Tl5V2Cl12 (P-1) / r2SCAN+U+rVV10 / distance to the convex hull: 82 meV per atom / density: 4.54 g cm⁻³ / formation energy per atom including spin-orbit coupling: -1.181 eV/atom